Simulation summary

DFT (LDA) run on IrSn2 intermetallic (Fm-3m), platinum incorporated on the iridium sublattice, sublattice concentration 1/8 (remark: doubtful: it includes the strain energy of another functional's geometry) finished: substitution energy = -0.76 eV
HISS run on La2Pt4AuSn3 intermetallic (P-4m2), neutral platinum on the lanthanum site, 30 atoms/cell finished: density of states within about 0.4 eV of the Fermi level = 0.443 states/eV per atom
vdW-DF2 run on AgCuNiSn (P21/m), (010) surface, 8.6 Å film finished: density of states within about 0.2 eV of the Fermi level = 0.448 states/eV per atom
DFT (PBEsol) run on ZrPS (P4/nmm) finished: computed band gap = 0.00 eV
DFT (PBEsol) run on ZnCdLa2As2O2 (P-4m2), neutral missing arsenic atom, vs. pure elements, 32 atoms/cell (remark: doubtful) finished: formation energy = 1.49 eV
vdW-DF2 run on yttrium indium nitride (Y6In2N) (Fm-3m), (111)-oriented surface, thickness t = 22.1 Å finished: work function = 3.81 eV
rVV10 run on HRhS2 (Pmn21), 2D form, layer count 1 (remark: doubtful) finished: hole mass (harmonic mean over directions) = 1.755 m_e
DFT (r2SCAN) run on Ti5V3C4 (Cm), neutral Ti vacancy (site 2 of 5), 36-atom cell finished: density of states within about 0.4 eV of the Fermi level = 0.729 states/eV per atom
DFT (r2SCAN) run on In4GaAs3Sb2 (Cm) finished: lattice constant a = 14.55 Å, lattice constant b = 4.383 Å, lattice constant c = 10.72 Å, density = 5.564 g/cm³, mean distance to the nearest neighbour = 2.621 Å, β of the conventional cell = 119.5 °
DFT (PBEsol) run on tantalum chromium carbide (Ta4Cr3C7) (R3), vanadium incorporated on the tantalum sublattice (site 1 of 2), sublattice concentration 1/8 (remark: doubtful) finished: density of states within about 0.4 eV of the Fermi level = 0.497 states/eV per atom, spin polarisation near the Fermi level = 12.19 %, net spin moment of the cell = 3.686 μB, largest spin moment on one atom = 1.535 μB
SevenNet-l3i5 (machine-learned potential) run on VNbCSn (P-6m2) finished: lowest optical phonon at the zone centre (negative if imaginary) = 49.62 cm⁻¹
HSEsol run on strontium platinum nickel oxide (Sr2PtNiO6) (R-3), (11-20)-oriented surface, thickness t = 5.6 Å finished: computed smallest direct gap = 1.243 eV